4H-carborundum [P63mc], beryllium–titanium complex (BeSi–TiSi), on a hexagonal Si lattice site and a quasi-cubic Si lattice site, respectively, total spin moment 1 μB in the -1 charge state and 0 μB in the -2 charge state; HSE06 (remark: such energies were too low in their lab check); vertical photoluminescence energy for electron capture at charge -1 1.38 eV; Franck-Condon photoionization energy for electron release from charge -2 2.49 eV; photon energy of vertical emission on hole capture at charge -2, if radiative 0.65 eV; optical ionization energy (vertical) for hole detrapping from charge -1 1.76 eV